Simulation summary

compound; symmetry; method; result
monoclinic PtPdNi₂Mn; P2₁/m, No. 11; r²SCAN; formation energy per atom -0.2 eV per atom
orthorhombic NbK₃S₄; Pnma, No. 62; r2SCAN + spin-orbit coupling; "magnitude of the valence-band spin splitting 0.00 meV; linear-in-k valence-band spin-splitting parameter 0.00 eV Å; spin splitting of the conduction band 0.00 meV; conduction-band spin-splitting coefficient α 0.00 eV Å"
La2Ir2Ga; C2/c; r²SCAN; "minimum iridium–gallium bond distance d_min 2.61 Å; minimum lanthanum–iridium bond distance d_min 2.97 Å"
trigonal KCsTeO₃; P3̄m1, No. 164; r²SCAN; formation energy per atom -1.6 eV per atom